beta-Ga2O3 (C2/m, monoclinic), F on the O site adjacent to a Ga-site vacancy, Ga site with 4 O neighbours at a mean 1.84 Å and O site with 3 Ga neighbours at a mean 1.91 Å, magnetic moment 3 μ_B at q = +1 and 2 μ_B at q = 0, metastable configuration at q = +1 by DD-r2SCAN (remark: from an extrapolated curve; such barriers missed their lab check, and real ones can be far lower) => height of the crossing point above the initial-state minimum in the configuration coordinate diagram, electron capture at q = +1 1.20 eV